First-principles data

| crystal | space group | case | theory | remark | result |
|---|---|---|---|---|---|
| HfPt2S6 | No. 148 | two-dimensional crystal, layer count 3 | vdW-DF3-opt1 | - | hole conductivity effective mass (directional harmonic mean) 0.839 m₀ |
| LaAg2Si2 | No. 139 | (100) face, film 6.4 angstroms in thickness | SCAN+rVV10 | - | work function 3.97 eV |
| RbZn4P3 | No. 166 | Sb dopant on a P site (SbP) (4-fold site), substitution level 1/12 | DD-r2SCANH | - | calculated widest DOS gap near the Fermi level EF 0.997 eV; calculated energy of the lowest unoccupied state relative to the highest occupied state 0.997 eV |
| CoPS | Pmn21 | (010) surface, 13.1 Å film | SCAN+rVV10 | doubtful | work function 5.23 eV |
| Ti2AlC MAX phase | No. 194 | Au dopant on an Al site (AuAl), substitution level 1/8 | DFT-PBEsol | - | mean density of states in a window of roughly ±0.4 eV centred on EF 0.488 states/eV per atom |
| IrCo | R3m | - | DFT (r2SCAN) | not the ground state; doubtful: it includes the strain energy of another functional's geometry | formation energy from the elements 0.06 eV atom⁻¹ |
| BaTaSe3 | No. 194 | (10-10) face, film 18.4 angstroms in thickness | vdW-DF-cx | doubtful: it includes the strain energy of another functional's geometry | specific surface energy 0.42 J/m2 |
| NaGeP | P63mc | (11-20) surface, 9.0 Å film | hybrid DFT (HSE06) | - | mean nearest-neighbor separation 2.531 Å; slab thickness between the outermost nuclei 7.511 Å; minimum distance between any two atoms 2.265 Å |
| Ba2F2BrI | No. 99 | neutral F self-interstitial (F_{i}), 24-atom simulation cell | hybrid DFT (HSE06) | doubtful | net spin magnetic moment per cell 0.000 Bohr magnetons; highest spin magnetic moment among all atomic sites 0.000 Bohr magnetons |
| HfRhGe | No. 157 | - | AM05 | - | mean density of states in a window of roughly ±0.4 eV centred on EF 0.581 states/eV per atom |
| K2PtSb2 | No. 63 | (100) face, film 13.8 angstroms in thickness | HISS | - | CBM depth below vacuum 2.16 eV |
| Ni2B | I4/mcm | Fe substituting for Ni, 1 in 16 | MACE-MPA-0 (machine-learned potential) | - | energy of substitution 0.24 eV |
| BeZnS2 | Cm | (010) surface, 3.6 Å film | r2SCAN+D4 | - | specific surface energy 0.55 J/m2 |
| NbMo2 | No. 139 | (110) face, film 13.4 angstroms in thickness | BLYP | - | work function 3.68 eV |
| 2H-ScCuO2 | P63/mmc | Fe substituting for Cu, 1 in 8 | hybrid DFT (HSE06) | - | net spin magnetic moment per cell 3 Bohr magnetons; highest spin magnetic moment among all atomic sites 2.760 Bohr magnetons |
| Ba2WAlO6 | No. 225 | Ga dopant on an Al site (GaAl), substitution level 1/4 | optB88-vdW | doubtful: it includes the strain energy of another functional's geometry | energy of substitution 3.31 eV |